DFT results

β-MoSi2(0001) surface, 8.8 Å film | revPBE (remark: doubtful: it includes the strain energy of another functional's geometry) | surface energy: 1.91 J/m2
orthorhombic PtSi (Pnma), Sn substituting for Si, 12.5% Sn | vdW-DF-cx | density of states within about 0.4 eV of the Fermi level: 0.254 states/eV per atom
ordered MgSe0.75Te0.25(010) surface (Cm), 10.7 Å film | HSE06 | ionization energy: 6.52 eV
ordered Sc0.5In0.5N (P3m1) | r2SCAN | volume: 14.9 Å³/atom
MgO4SnZn (Imma) | LDA | volume: 11.2 Å³/atom
Ge2Si (P3m1), neutral Si vacancy (site 2 of 2), 24-atom cell | PBE | net spin moment of the cell: 0.097 μB | largest spin moment on one atom: 0.007 μB
MgO3Zr (R-3) | MACE-MPA-0 (machine-learned potential) | elastic constant C44: 63.76 GPa | Poisson's ratio (Hill average): 0.288 | longitudinal speed of sound in a polycrystal: 7.170 km/s | transverse speed of sound in a polycrystal: 3.911 km/s | elastic Debye temperature: 566.1 K
ordered SnS1.5Se0.5 (Cm), freestanding sheet, 2 layers | LDA (remark: doubtful) | electron affinity: 5.29 eV